Calculations on the (101) facet of CuAl2-type Ta2Ni (I4/mcm) (film 9.6 angstroms in thickness) with PET-OMat-S (machine-learned potential) yield a surface energy of 2.63 J/m².

With LDA, we obtain for the (11-20) surface of NiCo2Ge2 (P3m1) (5.7 Å film) a surface energy of 1.85 J/m².

With GGA-PBE, we obtain for the (11-20) facet of Cs2PdC2 (P-3m1) (film 11.5 angstroms in thickness) a surface energy of 0.22 J/m².

With GGA-PBE, we obtain for the (111) facet of L12 TiPt3 (Pm-3m) (film 13.5 angstroms in thickness) (remark: doubtful: it includes the strain energy of another functional's geometry) a surface energy of 1.57 J/m².

With GGA-PBEsol, we obtain for the (110) surface of CuSn4 (Ccce) (5.6 Å film) (remark: doubtful: it includes the strain energy of another functional's geometry) a surface energy of 0.58 J/m².

Calculations on the (010) surface of HfTiSi2 (P21/m) (9.2 Å film) with GGA-PBE (remark: doubtful: it includes the strain energy of another functional's geometry) yield a surface energy of 1.88 J/m².

Calculations on the (001) facet of Ir2Co3 (Immm) (film 12.9 angstroms in thickness) with CHGNet 0.3.0 (machine-learned potential) yield a surface energy of 2.16 J/m².

Calculations on the (100) facet of ZrSnTe (P4/nmm) (film 4.1 angstroms in thickness) with GGA-PBEsol (remark: doubtful: it includes the strain energy of another functional's geometry) yield a surface energy of 0.76 J/m².